Mg3MoN4 (P21/m) was studied in r²SCAN, where its volume equals 12 Å³/atom. Within r²SCAN, monoclinic In<sub>2</sub>WO<sub>3</sub> (P2<sub>1</sub>/c, #14) is found to have a formation energy of -1.5 eV/atom. monoclinic Ta<sub>3</sub>AgSi (C2, #5) was studied in r²SCAN (remark: the magnetic order is undecided), where its magnetic moment equals 0.0 μB/atom. Within r²SCAN, rhombohedral Ag<sub>2</sub>TaSbO<sub>6</sub> (R-3, #148) is found to have a shear modulus of 86 GPa and a Young's modulus of 224 GPa. Within r2SCAN+U, rhombohedral IrMoO<sub>6</sub> (R-3, #148) is found to have a formation energy of -1.2 eV/atom. YCoSn (Pnma) was studied in r²SCAN, where its magnetisation equals 0.00 T, its size of the spin polarisation at Fermi level equals 0.00 % and its lead of parallel spins over the best other order equals -55 meV per magnetic atom. the (10-11) hexagonal Ti<sub>3</sub>Cr<sub>3</sub>Ge<sub>2</sub>Si surface (P-62m, #189) was studied in r²SCAN, where its work function equals 3.6 eV. Within r2SCAN+rVV10, orthorhombic Cr<sub>6</sub>Se<sub>2</sub>S<sub>7</sub> (Pca2<sub>1</sub>, #29) is found to have a density of 4.47 g/cm³, an energy above competing phases of 40 meV/atom and a cohesive energy of 4.26 eV/atom. Within r²SCAN, orthorhombic CrGe<sub>2</sub> (Pnma, #62) is found to have a bulk modulus of 78 GPa. Within r²SCAN, hexagonal ScFe (P6/mmm, #191) is found to have a formation energy of 0.2 eV/atom. monoclinic Mo<sub>7</sub>B<sub>2</sub> (P2<sub>1</sub>/m, #11) was studied in r²SCAN, where its magnetic moment equals 0.0 μB/atom. tetragonal SrLa<sub>5</sub>Ni<sub>2</sub>N<sub>6</sub> (P4mm, #99) was studied in r²SCAN, where its shear modulus equals 53 GPa and its Young's modulus equals 137 GPa. Within r²SCAN, monoclinic Be<sub>9</sub>BO<sub>9</sub>N (Cm, #8) is found to have a volume of 7 Å³/atom. Within r2SCAN+rVV10, CuAl2SbO6 (C2/m) is found to have a magnetic moment of 0.0 μB/atom. Within r²SCAN, Al7C (P-1) is found to have a volume of 15 Å³/atom. cubic Hg<sub>4</sub>PoTe<sub>3</sub> (P-43m, #215) was studied in r2SCAN+rVV10, where its shear modulus equals 11 GPa and its Young's modulus equals 29 GPa. Within r²SCAN, the (221) cubic Nb<sub>3</sub>Zn surface (Pm-3n, #223) is found to have a surface energy of 2.1 J/m2. Within r²SCAN, LaCu5Si (P3) is found to have a density of 7.23 g/cm³, an energy above competing phases of 34 meV/atom, a cohesive energy of 4.27 eV/atom and a states at Fermi level of 0.26 per eV per atom. the (010) orthorhombic Mn<sub>3</sub>Pd surface (Pmmn, #59) was studied in r²SCAN, where its work function equals 3.9 eV. Within r²SCAN, tetragonal TlCuF<sub>3</sub> (I4/mcm, #140) is found to have a formation energy of -1.9 eV/atom. Within r²SCAN, monoclinic NaV<sub>3</sub>O<sub>6</sub> (P2<sub>1</sub>/c, #14) is found to have a volume of 10 Å³/atom. rhombohedral MgTi<sub>3</sub>O<sub>6</sub> (R-3, #148) was studied in r2SCAN+U, where its formation energy equals -3.1 eV/atom. triclinic TiIrF<sub>5</sub> (P-1, #2) was studied in r2SCAN+U, where its volume equals 14 Å³/atom. Within r²SCAN, AlHf3N5 (Pnma) is found to have a density of 9.39 g/cm³, an energy above competing phases of 39 meV/atom and a cohesive energy of 6.96 eV/atom. Ti5FeSb2 (I4/mcm) was studied in r²SCAN (remark: the magnetic order is undecided), where its magnetic moment equals 0.3 μB/atom. Within r2SCAN+rVV10, monoclinic MnCuZnP<sub>2</sub> (C2/m, #12) is found to have a density of 5.18 g/cm³, an energy above competing phases of 93 meV/atom, a cohesive energy of 3.54 eV/atom and a states at Fermi level of 0.26 per eV per atom. hexagonal Cr<sub>4</sub>AlC<sub>3</sub> (P6<sub>3</sub>/mmc, #194) was studied in r²SCAN, where its volume equals 10 Å³/atom. orthorhombic TiSi (Cmcm, #63) was studied in r²SCAN, where its bulk modulus equals 155 GPa. orthorhombic Gd<sub>2</sub>Mn<sub>2</sub>O<sub>7</sub> (Imma, #74) was studied in r2SCAN+U, where its volume equals 11 Å³/atom. Within r2SCAN+rVV10, monoclinic HoGaBr<sub>6</sub> (C2/c, #15) (remark: 4f levels left out) is found to have a calculated least direct gap of 3.59 eV. GaV2O5 (C2/c) was studied in r2SCAN+U, where its largest altermagnetic splitting equals 0.40 eV, its mean altermagnetic splitting equals 0.095 eV and its lead of the best altermagnetic order over the best other equals 3.5 meV per magnetic atom. Within r2SCAN+DMFT at 600 K with a fixed double counting, tetragonal MoNi (P4/nmm, #129) (double counting: fixed, bands: r2scan, kelvin: 600) is found to have a magnetic ions' share of the states at the poorer edge of the gap by DMFT, taken as 0 if there is no gap or a wide band sets it of 0.00 %.